{"compound": "B diffusion along the Σ13 (510)[001] symmetric tilt grain boundary in bcc Mo", "method": "DFT-r2SCAN", "remark": "this method missed its lab check", "diffusion barrier of interstitial B along [001] [eV]": 2.80, "diffusion barrier of interstitial B along [1-50] [eV]": 3.85}
{"compound": "B diffusion along the Σ11 (113)[1-10] symmetric tilt grain boundary in fcc Ir", "method": "RPBE", "remark": "the same calculation in r2SCAN missed its lab check", "diffusion barrier of interstitial B along [1-10] [eV]": 2.04, "diffusion barrier of interstitial B along [33-2] [eV]": 2.45}
{"compound": "B diffusion along the Σ7 (321)[-111] symmetric tilt grain boundary in fcc Rh", "method": "DFT-PBEsol", "remark": "the same calculation in r2SCAN missed its lab check", "diffusion barrier of interstitial B along [-111] [eV]": 1.31, "diffusion barrier of interstitial B along [1-45] [eV]": 1.96}